WC run on NaIrS2 (R3m) finished: effective mass of electrons = 0.34 m0